First-principles data

formula & system & method & remark & binding energy of occupied level 1 counted down from the HOMO, degenerate levels counted once [eV] & binding energy of occupied level 2 counted down from the HOMO, degenerate levels counted once [eV] & binding energy of occupied level 3 counted down from the HOMO, degenerate levels counted once [eV] & binding energy of occupied level 4 counted down from the HOMO, degenerate levels counted once [eV] & binding energy of occupied level 5 counted down from the HOMO, degenerate levels counted once [eV] & binding energy of occupied level 6 counted down from the HOMO, degenerate levels counted once [eV] \\
\hline
gaseous Si(iPr)3 & name: triisopropylsilicon & G0W0@ωB97X-D3(BJ)//ωB97X-D3(BJ) & not checked against measurements & 7.3 & 9.7 & 12.0 & 12.2 & 12.7 & 13.1 \\
gaseous PMe2(NEt2) & name: (diethylamino)dimethylphosphine & G0W0@ωB97X-D3(BJ)//ωB97X-D3(BJ) & - & 8.3 & 8.5 & 11.8 & 11.8 & 12.3 & 13.0 \\
gaseous CF3CHF & name: 1,2,2,2-tetrafluoroethyl radical & G0W0@ωB97X-D3(BJ)//ωB97X-D3(BJ) & not checked against measurements & 10.4 & 14.4 & 15.6 & 16.1 & 16.8 & 17.3 \\
gaseous PtOF2 & name: difluorooxoplatinum & G0W0@ωB97X-D3(BJ)//ωB97X-D3(BJ) & not checked against measurements & 11.6 & 12.0 & 12.1 & 12.6 & 12.7 & 13.3 \\
gaseous HfCl2(OMe) & name: dichloro(methoxo)hafnium & G0W0@ωB97X-D3(BJ)//ωB97X-D3(BJ) & not checked against measurements & 7.4 & 11.5 & 11.7 & 11.7 & 12.0 & 12.1 \\
gaseous Ru(OMe) & name: methoxoruthenium & G0W0@ωB97X-D3(BJ)//ωB97X-D3(BJ) & not checked against measurements & 7.1 & 7.4 & 7.5 & 8.1 & 8.4 & 9.0 \\
gaseous EtPO3H2 & name: ethylphosphonic acid & G0W0@ωB97X-D3(BJ)//ωB97X-D3(BJ) & - & 11.1 & 11.2 & 12.6 & 12.8 & 13.3 & 13.4 \\
gaseous ReO2Br & name: bromodioxorhenium & G0W0@ωB97X-D3(BJ)//ωB97X-D3(BJ) & not checked against measurements & 9.5 & 12.2 & 12.3 & 12.5 & 12.9 & 13.8 \\
gaseous BrF2 & name: bromine difluoride & G0W0@ωB97X-D3(BJ)//ωB97X-D3(BJ) & not checked against measurements & 12.0 & 12.4 & 12.5 & 14.1 & 14.5 & 15.3 \\
gaseous SiH(vinyl) & name: hydrido(vinyl)silicon & G0W0@ωB97X-D3(BJ)//ωB97X-D3(BJ) & - & 8.8 & 10.9 & 11.4 & 14.1 & 15.7 & 16.9 \\
gaseous SiH(NsBu2) & name: (di-sec-butylamido)hydridosilicon & G0W0@ωB97X-D3(BJ)//ωB97X-D3(BJ) & - & 8.4 & 9.1 & 11.1 & 11.8 & 12.3 & 12.8 \\
gaseous Ir(PH3) & name: (phosphine)iridium & G0W0@ωB97X-D3(BJ)//ωB97X-D3(BJ) & not checked against measurements & 7.1 & 7.5 & 7.9 & 8.0 & 8.5 & 12.7 \\